Simulation summary

## RuF5(a) + SiH3(a) → RuF4(a) + SiH3F(a) on a Ru(0001) surface
RPBE//rev-vdW-DF2 results
remark: a lower path, on which other bonds change too, may exist; a reactant or product has no intact minimum; further bonds break past the saddle
activation barrier with respect to the separately adsorbed reactants: 1.15 eV